F diffusion along the coincidence interface of Cu(111) with N-terminated TiN(111), matched at 4:3 surface cells, rotated by 30°, TiN strained by -2.4% and -2.4% by GGA-PBEsol (remark: the same calculation in r2SCAN missed its lab check; an idealized interface; some host atoms leave their sites in the lowest form) → energy of the interstitial F above the most stable state of F there 1.22 eV